Task: estimate the r²SCAN+U result for a (010) slab of MgZnNiMnTi$_4$O$_{12}$ in #1.
Answer: H$_2$O adsorption energy (ΔE$_{ads}$) at a cationic metal or metalloid center -1.14 eV, NH$_3$ adsorption energy (ΔE$_{ads}$) at a cationic metal or metalloid center -1.34 eV and adsorption energy difference (H$_2$O minus NH$_3$) at a metal or metalloid cation site 0.20 eV

Task: estimate the r²SCAN+U result for a (100) slab of MgMn$_2$(PO$_4$)$_2$ in #14 (on: cation).
Answer: H$_2$O adsorption energy (ΔE$_{ads}$) at a cationic metal or metalloid center -1.18 eV, NH$_3$ adsorption energy (ΔE$_{ads}$) at a cationic metal or metalloid center -1.31 eV and adsorption energy difference (H$_2$O minus NH$_3$) at a metal or metalloid cation site 0.13 eV

Task: estimate the r²SCAN result for a (01$\bar{1}$2) slab of 3R-CuInO$_2$.
Answer: H$_2$O adsorption energy (ΔE$_{ads}$) at a cationic metal or metalloid center -0.75 eV, NH$_3$ adsorption energy (ΔE$_{ads}$) at a cationic metal or metalloid center -0.95 eV and adsorption energy difference (H$_2$O minus NH$_3$) at a metal or metalloid cation site 0.20 eV

Q: What does r²SCAN give for a (0001) slab of Ba$_3$ZnO$_4$ in #167 (remark: with the H2O split)?
A: The H$_2$O adsorption energy (ΔE$_{ads}$) at a cationic metal or metalloid center is -1.67 eV.

Q: What does r²SCAN give for a (011) slab of double perovskite NaLa$_2$TaO$_6$ (remark: with the H2O split)?
A: The H$_2$O adsorption energy (ΔE$_{ads}$) at a cationic metal or metalloid center is -1.75 eV and the adsorption energy difference (CO minus H$_2$O) at a metal or metalloid cation site is 1.38 eV.

Task: estimate the r²SCAN result for the (001) surface of HfZr2SnO8 in P2 (on: cation) (remark: with the H2O split).
Answer: H$_2$O adsorption energy (ΔE$_{ads}$) at a cationic metal or metalloid center -1.78 eV and adsorption energy difference (H$_2$O minus NH$_3$) at a metal or metalloid cation site -0.28 eV

Q: What does r²SCAN give for the (201) surface of Ca3V2O8 in C2/m?
A: The H$_2$O adsorption energy (ΔE$_{ads}$) at a cationic metal or metalloid center is -1.00 eV, the NH$_3$ adsorption energy (ΔE$_{ads}$) at a cationic metal or metalloid center is -0.93 eV and the adsorption energy difference (H$_2$O minus NH$_3$) at a metal or metalloid cation site is -0.06 eV.

Task: estimate the r²SCAN+U result for a (110) slab of ZnV$_3$O$_8$ in #45.
Answer: H$_2$O adsorption energy (ΔE$_{ads}$) at a cationic metal or metalloid center -0.70 eV

Task: estimate the r²SCAN+U result for a (100) slab of Fe$_2$Ge$_3$O$_8$ in #12.
Answer: H$_2$O adsorption energy (ΔE$_{ads}$) at a cationic metal or metalloid center -0.86 eV, CO adsorption energy (ΔE$_{ads}$) at a cationic metal or metalloid center -0.73 eV and adsorption energy difference (CO minus H$_2$O) at a metal or metalloid cation site 0.13 eV

Task: estimate the r²SCAN result for a (001) slab of ordered Ba$_{0.5}$Sr$_{0.5}$TiO$_3$ in #123 (remark: with the H2O split).
Answer: H$_2$O adsorption energy (ΔE$_{ads}$) at a cationic metal or metalloid center -1.04 eV and adsorption energy difference (H$_2$O minus NH$_3$) at a metal or metalloid cation site 0.02 eV

Task: estimate the r²SCAN result for a (010) slab of double perovskite La$_2$MgTiO$_6$ (remark: with the H2O split).
Answer: H$_2$O adsorption energy (ΔE$_{ads}$) at a cationic metal or metalloid center -2.00 eV

Q: What does r²SCAN give for a (010) slab of HfSnO$_4$ in #13 (on: cation) (remark: with the H2O split)?
A: The H$_2$O adsorption energy (ΔE$_{ads}$) at a cationic metal or metalloid center is -1.38 eV and the adsorption energy difference (H$_2$O minus NH$_3$) at a metal or metalloid cation site is -0.06 eV.

Q: What does r²SCAN+U give for the (100) surface of Ca5Y3Mn3Ti5O24 in P1 (remark: with the H2O split)?
A: The H$_2$O adsorption energy (ΔE$_{ads}$) at a cationic metal or metalloid center is -1.72 eV and the adsorption energy difference (H$_2$O minus NH$_3$) at a metal or metalloid cation site is -0.63 eV.

Q: What does r²SCAN give for a (01$\bar{1}$2) slab of CaZr(BO$_3$)$_2$ in #148?
A: The H$_2$O adsorption energy (ΔE$_{ads}$) at a cationic metal or metalloid center is -0.90 eV, the NH$_3$ adsorption energy (ΔE$_{ads}$) at a cationic metal or metalloid center is -0.92 eV and the adsorption energy difference (H$_2$O minus NH$_3$) at a metal or metalloid cation site is 0.03 eV.

Task: estimate the r²SCAN result for a (101) slab of RbTl$_3$O$_5$ in #62 (on: cation).
Answer: H$_2$O adsorption energy (ΔE$_{ads}$) at a cationic metal or metalloid center -1.02 eV and NH$_3$ adsorption energy (ΔE$_{ads}$) at a cationic metal or metalloid center -0.68 eV

Q: What does r²SCAN+U give for a (010) slab of ferberite (FeWO$_4$) in #13?
A: The H$_2$O adsorption energy (ΔE$_{ads}$) at a cationic metal or metalloid center is -0.88 eV, the NH$_3$ adsorption energy (ΔE$_{ads}$) at a cationic metal or metalloid center is -1.11 eV and the adsorption energy difference (H$_2$O minus NH$_3$) at a metal or metalloid cation site is 0.23 eV.